## CsGeF5 (space group Imma)
HSE06 results
computed minimum direct energy gap: 7.93 eV
computed E_g (with SOC): 7.90 eV

## LiAcO2 (space group Cmcm)
HSE06 results
computed minimum direct energy gap: 4.19 eV
computed E_g (with SOC): 3.91 eV
computed minimum direct band gap with spin-orbit coupling: 4.16 eV

## Ba4FeRuO8 (space group Cmmm)
HSE06 results
computed minimum direct energy gap: 2.20 eV

## C18H13BrO2S (space group P21)
HSE06 results
computed minimum direct energy gap: 2.75 eV
computed E_g (with SOC): 2.71 eV

## rhombohedral cesium trichlorogermanate (space group R3m)
HSE06 results
computed minimum direct energy gap: 2.43 eV
computed E_g (with SOC): 2.34 eV

## Ba3Hf2Se7 (space group I4/mmm)
HSE06 results
computed minimum direct energy gap: 1.34 eV
computed E_g (with SOC): 0.95 eV
computed minimum direct band gap with spin-orbit coupling: 1.14 eV

## Tl2CeDySe4 (space group P2/m)
r²SCAN+rVV10 results
remark: 4f levels left out
computed minimum direct energy gap: 0.98 eV

## RaPuBr6 (space group R-3)
HSE06 results
computed minimum direct energy gap: 2.10 eV

## Ca3Cr2H12 (space group P-3m1)
r2SCAN results
computed minimum direct energy gap: 2.82 eV

## Li2MnPoO6 (space group Pnn2)
HSE06 results
computed minimum direct energy gap: 2.86 eV
computed E_g (with SOC): 2.77 eV

## LiBC2O4F2·2H2O (space group P21/c)
HSE06 results
computed minimum direct energy gap: 5.14 eV
computed E_g (with SOC): 5.14 eV

## SrSn2F6 (space group C2/c)
HSE06 results
computed minimum direct energy gap: 4.61 eV
computed E_g (with SOC): 4.48 eV
computed minimum direct band gap with spin-orbit coupling: 4.59 eV

## Na6ZnBr6Cl2 (space group Fm-3m)
HSE06 results
computed minimum direct energy gap: 4.75 eV
computed E_g (with SOC): 4.69 eV

## GeF2 (space group Pnma)
GW (G0W0 from r²SCAN) results
computed minimum direct energy gap: 7.21 eV
Z factor at the valence band edge: 0.81
quasiparticle residue at the bottom of the conduction band: 0.83
computed E_g (with SOC): 6.94 eV
computed minimum direct band gap with spin-orbit coupling: 7.21 eV

## C8H4CuN2O4 (space group Pnma)
r²SCAN+rVV10 results
computed minimum direct energy gap: 1.00 eV

## Rb2NpI5Cl (space group I4mm)
HSE06 results
computed minimum direct energy gap: 2.22 eV

## Zn2Sn2Sb3P (space group C2)
HSE06 results
computed minimum direct energy gap: 0.64 eV
computed E_g (with SOC): 0.48 eV
computed minimum direct band gap with spin-orbit coupling: 0.49 eV

## Na2Sr2USe6 (space group C2/m)
HSE06 results
computed minimum direct energy gap: 1.92 eV
computed E_g (with SOC): 1.64 eV
computed minimum direct band gap with spin-orbit coupling: 1.71 eV

## C10H7F3N2O2 (space group P21)
HSE06 results
computed minimum direct energy gap: 3.86 eV
computed E_g (with SOC): 3.86 eV

## Sb2OSeS (space group C2/m)
GW (G0W0 from r²SCAN) results
computed minimum direct energy gap: 1.85 eV
Z factor at the valence band edge: 0.77
quasiparticle residue at the bottom of the conduction band: 0.79
computed E_g (with SOC): 1.79 eV
computed minimum direct band gap with spin-orbit coupling: 1.79 eV

## GST-124 (space group R3m)
GW (G0W0 from HSE06) results
computed minimum direct energy gap: 0.43 eV
Z factor at the valence band edge: 0.77
quasiparticle residue at the bottom of the conduction band: 0.77

## MgMn3TiO8 (space group Cm)
HSE06 results
computed minimum direct energy gap: 2.68 eV

## manganese tungsten oxide (space group P21/c)
r²SCAN+U results
computed minimum direct energy gap: 0.42 eV
computed E_g (with SOC): 0.41 eV

## K2LaPuO4 (space group P2/m)
HSE06 results
computed minimum direct energy gap: 2.64 eV